α-cristobalite SiO2(101) with a single-silanol density of 4.9 nm⁻², band of the O-H stretch of hydrogen-bonded OH bonded to Si (one mode per cell) at the reacting site after the step Hf-O-H* + TiCl4 → Hf-O-TiCl3* + HCl (earlier: HfCl4 binds at O-H and loses Cl as HCl, then H2O replaces the grafted group's Cl with OH, releasing HCl (three times)), 1.6 nm² surface cell by DFT (PBEsol) (remark: not checked against measurements; the product may have lower forms; rough, from few k-points) => infrared intensity (per cell, summed over both in-plane directions) 1400 km/mol
β-Si3N4(0001) with 6.0 NH2 and 6.0 NH per nm², band of the Si-N stretch of NH2 bonded to Si (mixed with the bend of NH bonded to two Si; motion of the slab's own bonds; 2 modes per cell) at the reacting site after the step N-HfCl3* + NH3 → N-HfCl2(NH2)* + HCl (earlier: HfCl4 binds at N-H and loses Cl as HCl), 1.5 nm² cell by DFT (PBEsol) (remark: not checked against measurements; the product may have lower forms; rough, from few k-points) => infrared intensity (per cell, summed over both in-plane directions) 270 km/mol
Si(001)-2×1 with adsorbed H on all spectator sites, band of the wag of NH2 bonded to Ge (mixed with the Ge-N stretch of NH2 bonded to Ge; one mode per cell) at the reacting site after the step NH3(g) → NH2* + H* (at the two atoms of one dimer (bare Ge and bare Ge)), 2.4 nm² surface cell by DFT (PBEsol) (remark: not checked against measurements; the product may have lower forms) => infrared intensity (per cell, field normal to the surface) 51 km/mol